Simulation summary

compound  space group  case  theory  remark  ¹⁷⁷Hf Fermi contact hyperfine interaction [MHz]  dipolar ¹⁷⁷Hf hyperfine coupling constant T (A∥ = a_iso + 2T) [MHz]
monoclinic HfO2  -  complex of Sc substituting for Hf and N substituting for O, charge -1, spin 1/2, on the O site with 4 Hf at a mean 2.20 Å, about C1 symmetry, nucleus: Hf with 6 O at 2.03 to 2.29 Å and 1 N at 2.13 Å, 2.13 Å from the atom with the most spin  DFT-HSE06  this charge is never the stable one; the isotropic part lacks core polarization  -16.3  0.95
HfZrO4  Pc  complex of W substituting for Hf and Al substituting for Hf, polar orthorhombic phase, Hf and Zr in alternate (001) planes, charge -1, spin 1, about C1 symmetry, nucleus: Hf with 7 O at 2.05 to 2.26 Å, 3.54 Å from the atom with the most spin  PBEsol on HSE06 geometries  hardly checked against measurements for such a metal; the isotropic part lacks core polarization  3.84  0.28